Calculated properties

Q: What does GGA-PBEsol give for MgCdZnTe3 (magnesium cadmium zinc telluride) (No. 156)?
A: The hole mass (harmonic mean over directions) is 0.232 m_e.

Q: What does r2SCAN+rVV10 give for YSc2InN4 (I4/mmm) (remark: doubtful)?
A: The hole mass (harmonic mean over directions) is 0.532 m_e.